Relaxed structures from a DFT study of an O vacancy near the interface of amorphous La2O3 on amorphous HfO2

They can include metastable forms and reference structures, such as a clean host or a free molecule. Learned potentials proposed many of the starting structures, and made any amorphous part.

A periodic cell (Hf40La36O133, charge +2), relaxed in r2SCAN:
209
Lattice="11 0 0 0 11 0 0 0 24.8596" pbc="T T T"
La 1.924 8.968 0.046
O 8.337 2.272 0.332
O 4.476 6.139 0.338
Hf 9.554 6.862 0.323
O 0.551 6.972 0.521
La 1.554 4.537 0.838
O 0.711 10.665 0.831
La 7.764 10.451 1.035
La 4.351 1.88 1.098
O 9.063 8.346 1.492
O 0.35 2.807 1.601
La 7.459 4.291 1.613
O 5.979 8.549 1.635
O 9.381 5.561 1.867
O 2.837 8.366 2.023
O 5.999 0.53 2.213
O 3.465 3.791 2.274
La 0.668 0.63 2.941
La 3.952 6.083 2.942
O 9.265 0.077 3.11
O 6.255 5.655 3.131
La 0.51 7.83 3.091
O 3.197 0.73 3.156
O 1.353 5.69 3.226
La 4.523 9.71 3.183
La 7.638 7.606 3.455
O 8.015 3.382 3.649
La 10.434 4.083 3.72
La 7.407 1.113 4.087
O 0.968 9.812 4.408
La 3.303 2.727 4.514
O 9.684 7.74 4.499
O 6.599 9.412 4.499
O 0.847 2.391 4.573
O 3.958 7.991 4.858
O 4.073 4.882 5.049
O 5.611 2.222 5.285
La 6.431 4.46 5.384
La 9.801 9.962 5.682
O 7.264 6.628 5.803
O 10.007 4.294 5.918
La 2.587 10.483 6.147
O 8.436 0.821 6.199
La 2.605 6.431 6.465
La 5.664 8.243 6.524
O 0.589 7.506 6.634
O 2.733 1.87 6.75
La 9.534 6.461 6.686
La 0.398 2.565 6.959
O 5.063 10.469 7.094
O 0.519 10.823 7.11
La 6.545 1.209 7.488
O 9.094 8.778 7.643
O 1.66 4.507 7.663
O 3.015 8.741 7.686
O 6.434 3.561 7.839
O 4.351 5.82 7.895
La 3.86 3.458 8.216
La 0.608 8.864 8.521
O 9.517 5.879 9.017
O 5.861 8.104 9.088
O 0.281 2.421 9.385
La 4.322 10.015 9.352
O 4.538 1.4 9.489
O 7.335 0.141 9.594
La 7.577 4.739 9.576
La 8.001 8.875 9.693
La 0.636 5.009 9.902
O 1.785 7.086 9.917
La 4.075 6.612 10.012
O 2.059 10.372 9.958
La 9.61 0.899 10.282
O 2.849 3.987 10.317
O 10.205 9.538 10.422
O 8.451 2.951 10.571
La 2.038 1.499 10.673
O 5.761 4.161 11.172
La 6.183 1.801 11.319
O 3.924 8.605 11.53
La 1.372 8.8 11.716
O 8.039 5.601 11.934
O 0.007 1.442 12.18
O 7.51 9.31 12.215
O 3.799 1.64 12.289
O 10.865 7.043 12.293
O 8.399 1.021 12.438
O 0.968 4.619 12.398
O 4.417 5.962 12.374
La 3.211 3.93 12.703
La 9.424 3.295 12.87
Hf 6.326 5.141 12.904
La 8.748 7.531 13.051
O 1.908 10.624 13.189
Hf 4.277 7.788 13.338
O 7.092 3.23 13.363
O 5.919 0.718 13.623
O 2.287 7.464 13.566
Hf 7.729 10.656 13.626
O 6.269 7.181 13.657
Hf 0.805 6.149 13.795
Hf 0.276 0.537 13.987
Hf 3.647 0.507 13.986
O 9.768 9.996 14.077
O 1.777 1.979 14.381
O 4.344 9.58 14.377
O 5.226 4.439 14.537
O 10.605 4.628 14.681
O 2.336 4.892 14.845
O 10.204 2.062 14.855
O 7.932 5.842 14.858
Hf 6.295 2.349 15.001
O 10.354 7.326 14.959
O 4.24 2.074 15.082
O 7.647 9.023 15.365
O 4.49 7.221 15.48
O 7.708 0.779 15.559
Hf 1.033 3.361 15.59
Hf 6.573 7.123 15.751
Hf 9.775 9.009 16.029
O 2.802 10.935 15.979
O 8.037 3.277 16.082
Hf 4.028 4.753 16.138
O 0.056 10.925 16.112
Hf 9.484 5.534 16.155
Hf 4.033 9.168 16.382
O 5.267 0.17 16.499
Hf 9.371 1.525 16.761
O 2.719 3.331 16.822
O 5.378 3.082 16.932
O 0.352 5.87 16.932
O 8.698 7.282 17.013
Hf 6.911 10.311 17.046
Hf 3.782 1.54 17.185
O 10.805 3.016 17.201
O 5.918 5.593 17.167
O 2.329 8.422 17.182
O 5.841 8.518 17.237
O 8.894 10.472 17.425
O 3.341 6.008 17.597
Hf 1.496 10.347 17.551
O 10.902 8.952 17.733
Hf 7.099 3.742 17.825
O 8.776 4.926 18.002
O 1.898 1.339 18.145
O 7.888 1.859 18.222
Hf 1.47 6.69 18.264
O 3.582 10.348 18.279
O 10.18 1.107 18.942
Hf 4.85 6.313 18.905
O 6.331 10.402 18.998
Hf 0.706 2.745 19.094
O 1.431 4.669 19.123
Hf 8.889 6.58 19.116
O 4.645 1.737 19.157
O 8.549 8.584 19.241
Hf 9.912 10.09 19.319
O 6.875 6.605 19.471
O 10.885 7.079 19.649
O 0.979 10.295 19.585
O 7.066 3.517 19.846
O 4.499 4.646 19.85
O 4.815 8.001 20.049
Hf 4.539 10.834 19.953
O 2.76 6.733 20.106
Hf 6.714 8.664 20.073
Hf 8.461 1.938 20.318
O 10.059 3.26 20.301
Hf 5.314 2.867 20.717
O 8.592 10.886 20.819
O 1.812 2.787 20.887
Hf 2.526 4.794 20.89
O 9.134 5.863 21.151
O 3.254 9.731 21.239
O 10.378 9.242 21.316
O 5.835 9.976 21.419
Hf 1.307 10.032 21.497
O 6.743 1.732 21.59
O 4.182 1.103 21.659
Hf 10.822 7.171 21.694
O 7.592 7.974 21.715
O 0.745 5.409 21.811
Hf 3.704 7.692 21.831
O 3.942 3.586 22.048
Hf 10.297 4.013 22.227
O 1.564 8.167 22.378
O 9.025 2.421 22.479
O 6.549 4.336 22.54
Hf 8.567 9.587 22.526
O 3.151 5.905 22.589
Hf 7.625 6.104 22.605
O 1.135 0.566 22.651
O 5.521 6.717 22.729
Hf 2.579 2.101 22.817
Hf 4.999 10.68 23.117
O 9.582 7.796 23.255
O 0.72 3.178 23.421
Hf 7.207 2.486 23.556
Hf 4.684 4.838 23.624
O 9.274 5.095 23.62
O 4.129 8.815 23.686
O 6.766 9.373 23.859
O 9.151 10.681 23.986
O 3.402 0.604 24.114
O 6.12 0.914 24.178
O 3.184 3.401 24.355
La 10.539 1.453 24.563
O 7.396 6.571 24.621
Hf 5.699 7.75 24.696
O 5.863 3.542 24.822

A periodic cell (Hf40La36O133, charge +2), relaxed in r2SCAN:
209
Lattice="11 0 0 0 11 0 0 0 24.8596" pbc="T T T"
La 1.916 8.966 0.05
O 8.322 2.275 0.332
O 4.457 6.145 0.33
Hf 9.548 6.866 0.326
O 0.544 6.973 0.529
La 1.549 4.54 0.847
O 0.725 10.672 0.829
La 7.755 10.46 1.037
La 4.343 1.88 1.101
O 9.05 8.348 1.484
O 0.344 2.815 1.609
La 7.458 4.29 1.615
O 5.962 8.552 1.631
O 9.374 5.565 1.868
O 2.831 8.369 2.033
O 5.993 0.539 2.222
O 3.461 3.798 2.271
La 0.669 0.633 2.939
La 3.954 6.082 2.939
O 9.254 0.122 3.017
O 3.197 0.735 3.133
O 6.253 5.656 3.13
La 0.52 7.835 3.109
O 1.351 5.694 3.24
La 4.523 9.717 3.193
La 7.634 7.611 3.448
O 8.023 3.394 3.657
La 10.437 4.079 3.724
La 7.427 1.119 4.074
O 0.962 9.829 4.415
La 3.319 2.714 4.513
O 9.675 7.768 4.49
O 6.607 9.416 4.498
O 0.859 2.39 4.57
O 3.955 8.001 4.873
O 4.08 4.881 5.043
O 5.624 2.224 5.267
La 6.432 4.459 5.39
La 9.811 9.957 5.724
O 7.275 6.62 5.801
O 10.036 4.295 5.927
O 8.452 0.826 6.185
La 2.577 10.441 6.17
La 2.615 6.414 6.454
La 5.68 8.234 6.535
O 0.609 7.546 6.58
O 2.76 1.858 6.733
La 9.558 6.473 6.655
La 0.445 2.555 6.952
O 5.034 10.452 7.086
O 0.526 10.796 7.146
La 6.538 1.194 7.457
O 1.686 4.506 7.666
O 3.024 8.686 7.723
O 9.07 8.785 7.656
O 6.449 3.526 7.867
O 4.362 5.808 7.895
La 3.865 3.452 8.248
La 0.611 8.794 8.555
O 9.607 5.981 8.972
O 5.879 8.127 9.085
La 4.317 9.973 9.345
O 0.452 2.368 9.36
O 7.394 0.206 9.54
O 4.506 1.366 9.519
La 7.671 4.8 9.549
La 8.018 8.902 9.722
La 0.606 4.953 9.909
La 4.038 6.592 10.009
O 1.756 7.076 9.974
O 2.063 10.326 9.978
La 9.687 0.946 10.206
O 2.888 4.02 10.363
O 10.214 9.568 10.413
O 8.925 3.253 10.535
La 2.119 1.448 10.719
O 5.849 4.143 11.115
La 6.167 1.804 11.294
O 3.928 8.596 11.552
O 7.846 5.963 11.72
La 1.337 8.862 11.766
O 8.369 1.154 12.171
O 0.093 1.354 12.208
O 3.88 1.651 12.345
O 10.824 7.101 12.332
O 7.629 9.536 12.343
O 0.948 4.652 12.406
O 4.415 5.921 12.367
La 3.168 3.921 12.766
Hf 6.366 5.18 12.817
La 9.598 3.244 12.853
La 8.704 7.676 13.074
O 2.052 10.738 13.213
O 7.194 3.33 13.323
Hf 4.248 7.741 13.328
O 6.035 0.79 13.616
O 2.244 7.511 13.58
O 6.245 7.223 13.668
Hf 8.029 10.953 13.651
Hf 0.763 6.179 13.797
Hf 3.879 0.407 13.991
Hf 0.422 0.598 14.121
O 9.893 9.909 14.13
O 4.431 9.478 14.422
O 5.246 4.409 14.486
O 9.618 1.568 14.561
O 1.391 2.289 14.593
O 10.605 4.576 14.705
O 7.918 5.866 14.815
Hf 6.3 2.485 14.944
O 2.41 5.047 14.867
O 10.338 7.262 15.013
O 4.197 2.044 15.057
O 7.667 9.016 15.426
O 4.473 7.096 15.486
O 7.515 0.819 15.68
Hf 6.576 7.154 15.731
Hf 1.144 3.72 15.92
O 2.743 10.919 15.916
O 8.088 3.361 16.046
Hf 4.134 4.913 16.107
Hf 9.415 5.468 16.119
Hf 9.743 8.954 16.055
O 0.021 0.078 16.199
Hf 3.985 9.132 16.41
O 5.146 0.06 16.483
Hf 9.324 1.483 16.662
O 5.465 3.045 16.871
O 2.899 3.466 16.893
O 0.428 5.692 16.887
O 8.706 7.235 17.022
Hf 6.863 10.302 17.024
Hf 3.786 1.564 17.148
O 10.741 2.941 17.18
O 5.946 5.596 17.173
O 2.253 8.408 17.165
O 5.79 8.482 17.233
O 8.861 10.494 17.431
O 3.354 6.064 17.633
Hf 1.476 10.377 17.55
O 10.872 8.985 17.731
Hf 7.133 3.703 17.837
O 8.793 4.909 18.019
O 1.896 1.399 18.096
O 7.949 1.878 18.225
Hf 1.467 6.655 18.263
O 3.521 10.324 18.276
Hf 4.867 6.301 18.931
O 6.286 10.393 18.979
O 10.166 1.101 19.139
O 4.638 1.731 19.127
O 1.407 4.621 19.11
Hf 8.867 6.564 19.121
Hf 0.638 2.695 19.154
O 8.522 8.573 19.224
Hf 9.885 10.085 19.329
O 6.866 6.596 19.501
O 10.872 7.057 19.613
O 0.971 10.307 19.575
O 7.043 3.498 19.856
O 4.474 4.635 19.861
Hf 4.499 10.828 19.939
O 2.704 6.722 20.107
O 4.8 7.98 20.063
Hf 6.7 8.677 20.082
Hf 8.453 1.927 20.345
O 10.005 3.315 20.318
Hf 5.288 2.849 20.714
O 8.514 10.832 20.833
O 1.767 2.765 20.897
Hf 2.503 4.777 20.884
O 9.122 5.882 21.162
O 3.22 9.716 21.215
O 10.364 9.231 21.294
O 5.782 9.973 21.403
Hf 1.286 10.032 21.492
O 4.146 1.096 21.638
O 6.71 1.723 21.608
Hf 10.815 7.164 21.677
O 7.569 7.978 21.724
O 0.723 5.396 21.809
Hf 3.677 7.691 21.833
O 3.911 3.572 22.045
Hf 10.272 4.011 22.248
O 1.545 8.167 22.379
O 9.012 2.398 22.48
O 6.525 4.336 22.535
Hf 8.561 9.573 22.538
O 3.132 5.895 22.578
Hf 7.601 6.104 22.606
O 1.116 0.556 22.66
O 5.499 6.715 22.73
Hf 2.557 2.094 22.83
Hf 4.992 10.687 23.111
O 9.59 7.782 23.247
O 0.702 3.172 23.431
Hf 7.189 2.49 23.56
Hf 4.664 4.836 23.621
O 9.232 5.076 23.63
O 4.112 8.821 23.674
O 6.745 9.385 23.845
O 9.153 10.67 23.994
O 3.394 0.608 24.106
O 6.103 0.921 24.187
O 3.17 3.401 24.358
La 10.524 1.448 24.582
O 7.384 6.59 24.615
Hf 5.682 7.756 24.691
O 5.851 3.551 24.824

A periodic cell (Hf40La36O133, charge +1, net moment 1 μB), relaxed in r2SCAN:
209
Lattice="11 0 0 0 11 0 0 0 24.8596" pbc="T T T"
La 1.975 9.123 0.05
O 4.454 6.178 0.307
O 8.312 2.149 0.356
Hf 9.603 7.108 0.36
O 0.57 7.263 0.689
La 1.488 4.613 0.84
La 7.651 10.571 0.92
O 0.734 10.768 0.894
La 4.386 1.955 1.086
La 7.566 4.339 1.495
O 8.982 8.507 1.52
O 0.323 2.896 1.628
O 5.946 8.567 1.599
O 9.473 5.622 1.731
O 2.882 8.482 2.037
O 5.995 0.583 2.233
O 3.496 3.855 2.267
La 4.037 6.111 2.889
La 0.734 0.728 2.99
O 6.345 5.691 3.06
O 3.239 0.817 3.166
O 1.412 5.731 3.219
La 0.656 7.912 3.164
La 4.539 9.771 3.198
O 9.439 0.111 3.407
La 7.67 7.685 3.453
O 8.091 3.426 3.577
La 10.465 4.175 3.729
La 7.49 1.162 4.059
La 3.367 2.797 4.514
O 9.732 7.769 4.483
O 6.621 9.458 4.508
O 1.091 9.903 4.464
O 0.911 2.526 4.59
O 3.983 8.031 4.872
O 4.175 4.941 5.021
O 5.69 2.255 5.258
La 6.525 4.488 5.327
La 9.859 10.035 5.673
O 7.295 6.665 5.794
O 9.975 4.333 5.928
O 8.454 0.869 6.22
La 2.643 10.541 6.197
La 2.66 6.465 6.451
La 5.696 8.27 6.527
O 0.645 7.549 6.605
La 9.568 6.526 6.68
O 2.789 1.929 6.75
La 0.436 2.63 6.959
O 5.08 10.489 7.105
O 0.561 10.885 7.157
La 6.564 1.24 7.463
O 1.686 4.55 7.659
O 3.063 8.744 7.721
O 9.119 8.801 7.654
O 6.442 3.59 7.825
O 4.361 5.845 7.915
La 3.897 3.491 8.243
La 0.651 8.882 8.524
O 9.556 5.925 9.012
O 5.896 8.11 9.104
O 0.325 2.462 9.39
La 4.37 10.014 9.374
O 4.536 1.408 9.503
La 7.606 4.766 9.547
O 7.345 0.138 9.568
La 8.041 8.884 9.698
La 0.653 5.032 9.915
La 4.073 6.621 10.028
O 1.788 7.118 9.95
O 2.101 10.37 9.976
La 9.645 0.922 10.233
O 2.864 4.003 10.343
O 10.245 9.565 10.412
O 8.479 2.97 10.515
La 2.077 1.502 10.675
O 5.787 4.176 11.121
La 6.212 1.809 11.292
O 3.945 8.599 11.564
La 1.364 8.849 11.753
O 8.027 5.637 11.899
O 0.047 1.423 12.185
O 8.383 1.003 12.309
O 3.809 1.634 12.322
O 10.863 7.08 12.315
O 7.536 9.322 12.256
O 0.971 4.654 12.398
O 4.399 5.92 12.383
La 3.174 3.899 12.763
La 9.481 3.259 12.859
Hf 6.337 5.118 12.864
La 8.736 7.529 13.067
O 1.968 10.69 13.214
O 7.115 3.222 13.326
Hf 4.267 7.733 13.347
O 5.948 0.699 13.591
O 2.266 7.498 13.587
Hf 7.825 10.705 13.612
O 6.267 7.149 13.658
Hf 0.793 6.159 13.807
Hf 3.774 0.407 13.978
Hf 0.324 0.604 14.063
O 9.802 9.957 14.095
O 4.414 9.491 14.416
O 1.548 2.181 14.535
O 5.241 4.38 14.507
O 9.822 1.829 14.693
O 10.606 4.571 14.679
O 2.396 4.998 14.864
O 7.933 5.814 14.854
Hf 6.285 2.372 14.976
O 10.348 7.273 14.988
O 4.213 2.008 15.064
O 7.658 8.975 15.385
O 4.493 7.1 15.483
O 7.588 0.742 15.593
Hf 6.591 7.108 15.749
Hf 1.125 3.597 15.825
O 2.779 10.888 15.936
Hf 9.754 8.966 16.032
O 8.033 3.293 16.069
Hf 4.115 4.855 16.131
O 0.023 10.966 16.146
Hf 9.448 5.455 16.156
Hf 4.004 9.126 16.41
O 5.202 0.09 16.515
Hf 9.321 1.475 16.679
O 5.422 3.038 16.884
O 2.858 3.416 16.866
O 0.429 5.688 16.864
O 8.709 7.21 17.026
Hf 6.877 10.277 17.057
Hf 3.78 1.534 17.177
O 10.737 2.941 17.173
O 5.941 5.577 17.195
O 2.283 8.385 17.168
O 5.816 8.473 17.224
O 8.874 10.438 17.417
Hf 1.478 10.334 17.538
O 3.352 6.032 17.624
O 10.884 8.916 17.722
Hf 7.101 3.673 17.849
O 8.77 4.882 18.026
O 1.867 1.359 18.067
O 7.88 1.802 18.19
Hf 1.448 6.623 18.264
O 3.533 10.32 18.273
Hf 4.849 6.278 18.949
O 6.293 10.347 19.001
O 10.136 1.062 19.071
Hf 0.625 2.664 19.14
O 1.423 4.566 19.057
O 4.634 1.716 19.152
Hf 8.877 6.523 19.162
O 8.507 8.519 19.221
Hf 9.883 10.023 19.312
O 6.86 6.542 19.589
O 10.861 6.964 19.636
O 0.954 10.29 19.559
O 4.485 4.591 19.843
O 7.066 3.436 19.86
Hf 4.506 10.815 19.948
O 2.731 6.683 20.078
O 4.809 7.967 20.071
Hf 6.713 8.644 20.143
Hf 8.455 1.856 20.327
O 9.979 3.285 20.302
Hf 5.294 2.859 20.786
Hf 2.477 4.724 20.84
O 8.509 10.76 20.791
O 1.74 2.666 20.862
O 9.088 5.832 21.234
O 3.192 9.686 21.165
O 10.365 9.159 21.262
O 5.769 9.959 21.42
Hf 1.264 9.977 21.475
O 6.736 1.694 21.634
O 4.156 1.083 21.664
O 0.706 5.261 21.656
Hf 10.844 7.066 21.788
Hf 3.664 7.683 21.831
O 7.6 7.946 21.785
O 3.786 3.534 22.031
Hf 10.177 3.994 22.242
O 6.219 4.26 22.335
O 9.108 2.182 22.411
O 1.562 8.136 22.401
Hf 7.447 5.967 22.532
Hf 8.613 9.552 22.535
O 3.083 5.885 22.555
O 1.129 0.471 22.693
O 5.459 6.708 22.71
Hf 2.498 2.07 22.826
Hf 5.025 10.741 23.124
O 9.695 7.907 23.314
O 0.665 3.159 23.411
Hf 7.301 2.585 23.486
O 8.544 4.438 23.474
Hf 4.558 4.804 23.612
O 4.146 8.841 23.654
O 6.753 9.441 23.85
O 9.201 10.634 24.007
O 3.401 0.614 24.141
O 6.111 1.002 24.188
O 3.128 3.409 24.376
O 7.458 6.635 24.504
La 10.523 1.443 24.579
Hf 5.709 7.76 24.655
O 5.888 3.636 24.782

A periodic cell (Hf40La36O133, charge +1, net moment 1 μB), relaxed in r2SCAN:
209
Lattice="11 0 0 0 11 0 0 0 24.8596" pbc="T T T"
La 2.024 9.035 0.144
O 8.348 2.115 0.301
O 4.429 6.165 0.319
Hf 9.542 7.088 0.499
O 0.525 7.211 0.736
La 1.591 4.548 0.912
La 7.63 10.596 0.912
O 0.736 10.715 0.863
La 4.391 1.876 1.058
O 8.943 8.579 1.549
O 0.344 2.845 1.611
La 7.523 4.285 1.568
O 5.975 8.424 1.724
O 9.386 5.665 1.876
O 2.862 8.328 2.135
O 6.078 0.685 2.259
O 3.499 3.806 2.268
La 4.058 6.118 2.943
La 0.742 0.695 2.966
O 6.343 5.627 3.123
La 4.55 9.766 3.129
O 3.253 0.788 3.183
O 1.42 5.651 3.284
La 0.683 7.841 3.26
O 9.469 0.147 3.467
La 7.66 7.664 3.486
O 8.086 3.379 3.621
La 10.458 4.108 3.746
La 7.482 1.12 4.134
La 3.371 2.776 4.51
O 9.724 7.792 4.524
O 6.632 9.484 4.522
O 1.111 9.882 4.464
O 0.917 2.475 4.596
O 4.015 7.973 4.858
O 4.173 4.908 5.061
O 5.686 2.246 5.33
La 6.528 4.469 5.37
La 9.884 10.039 5.675
O 7.299 6.658 5.827
O 9.984 4.317 5.935
La 2.675 10.545 6.177
O 8.5 0.876 6.309
La 2.674 6.44 6.465
La 5.694 8.28 6.518
O 0.662 7.529 6.584
La 9.573 6.516 6.687
O 2.786 1.915 6.763
La 0.427 2.594 6.959
O 5.109 10.492 7.133
O 0.6 10.875 7.151
La 6.588 1.24 7.513
O 1.678 4.532 7.668
O 3.087 8.739 7.705
O 9.163 8.793 7.666
O 6.463 3.589 7.872
O 4.379 5.821 7.929
La 3.904 3.475 8.223
La 0.671 8.887 8.498
O 9.529 5.919 9.031
O 5.91 8.095 9.11
O 0.287 2.446 9.385
La 4.385 10.013 9.383
O 4.55 1.411 9.509
O 7.343 0.128 9.623
La 7.591 4.762 9.58
La 8.058 8.86 9.685
La 0.654 5.022 9.896
O 1.805 7.096 9.92
La 4.099 6.623 10.026
O 2.112 10.365 9.962
La 9.619 0.905 10.263
O 2.859 3.985 10.32
O 10.26 9.56 10.416
La 2.058 1.503 10.636
O 8.445 2.947 10.569
O 5.762 4.173 11.17
La 6.192 1.804 11.319
O 3.942 8.606 11.548
La 1.379 8.799 11.708
O 8.049 5.574 11.954
O 0.02 1.433 12.163
O 7.526 9.291 12.21
O 3.787 1.628 12.292
O 10.866 7.04 12.287
O 8.409 1.009 12.441
O 0.978 4.62 12.389
O 4.412 5.957 12.388
La 3.212 3.92 12.701
La 9.413 3.287 12.861
Hf 6.322 5.134 12.915
La 8.745 7.514 13.052
O 1.9 10.598 13.212
O 7.073 3.212 13.353
Hf 4.275 7.782 13.356
O 5.917 0.7 13.613
O 2.283 7.46 13.571
Hf 7.729 10.642 13.621
O 6.268 7.174 13.66
Hf 0.804 6.141 13.788
Hf 0.265 0.526 13.97
Hf 3.632 0.499 13.989
O 9.765 9.98 14.077
O 1.77 1.962 14.38
O 4.339 9.579 14.389
O 5.22 4.432 14.544
O 10.596 4.616 14.656
O 10.195 2.048 14.836
O 2.334 4.877 14.838
O 7.921 5.821 14.854
O 10.345 7.313 14.947
Hf 6.29 2.324 14.994
O 4.238 2.053 15.087
O 7.636 9.009 15.364
O 7.707 0.749 15.548
O 4.49 7.225 15.485
Hf 1.026 3.353 15.579
Hf 6.572 7.112 15.758
O 8.014 3.254 16.049
Hf 9.767 8.992 16.024
O 2.804 10.929 16.002
Hf 4.014 4.74 16.147
Hf 9.487 5.53 16.143
O 0.05 10.921 16.113
Hf 4.038 9.176 16.395
O 5.274 0.163 16.52
Hf 9.376 1.491 16.738
O 2.703 3.313 16.822
O 5.351 3.077 16.925
O 0.369 5.853 16.882
O 8.683 7.261 16.997
Hf 6.912 10.291 17.067
Hf 3.788 1.528 17.22
O 10.783 3.011 17.173
O 5.904 5.591 17.187
O 2.344 8.434 17.202
O 5.837 8.504 17.24
O 8.896 10.434 17.421
O 3.32 6.009 17.583
Hf 1.492 10.348 17.566
O 10.913 8.914 17.713
Hf 7.072 3.737 17.785
O 8.762 4.909 17.973
O 1.889 1.33 18.158
O 7.861 1.821 18.16
Hf 1.436 6.704 18.245
O 3.582 10.379 18.32
O 10.197 1.07 18.899
Hf 4.801 6.335 18.92
O 6.31 10.337 19.017
Hf 0.692 2.744 19.065
O 1.404 4.676 19.088
Hf 8.856 6.52 19.139
O 4.667 1.744 19.175
O 8.523 8.536 19.211
Hf 9.906 10.027 19.319
O 6.835 6.602 19.531
O 10.828 7.041 19.617
O 0.964 10.223 19.601
O 7.059 3.52 19.781
O 4.465 4.66 19.837
Hf 4.564 10.861 19.999
O 2.732 6.753 20.064
O 4.806 8.039 20.094
Hf 6.727 8.628 20.111
Hf 8.446 1.934 20.21
O 10.016 3.275 20.224
O 8.5 10.895 20.625
Hf 5.325 2.93 20.781
O 1.733 2.797 20.863
Hf 2.463 4.816 20.868
O 9.082 5.771 21.127
O 3.256 9.796 21.304
O 10.288 9.249 21.388
Hf 1.253 10.017 21.529
O 5.973 10.034 21.508
O 6.816 1.778 21.552
O 4.229 1.159 21.669
Hf 10.782 7.165 21.7
O 0.68 5.37 21.801
Hf 3.678 7.715 21.847
O 7.771 8.045 21.777
O 3.825 3.614 22.015
Hf 10.206 3.937 22.159
O 9.151 2.162 22.366
O 6.333 4.306 22.365
O 1.525 8.157 22.379
Hf 8.168 9.905 22.409
O 1.087 0.591 22.615
O 3.14 5.933 22.558
Hf 7.63 6.085 22.652
O 5.574 6.749 22.739
Hf 2.508 2.16 22.803
Hf 4.899 10.71 23.203
O 9.635 7.062 23.314
O 0.663 3.193 23.422
Hf 7.337 2.624 23.453
O 8.712 4.456 23.469
Hf 4.643 4.832 23.602
O 4.086 8.757 23.63
O 6.679 9.43 23.898
O 9.18 10.509 23.91
O 6.147 1.014 24.049
O 3.304 0.702 24.059
O 3.175 3.447 24.357
La 10.544 1.384 24.519
O 7.412 6.603 24.668
Hf 5.667 7.758 24.732
O 5.924 3.622 24.782
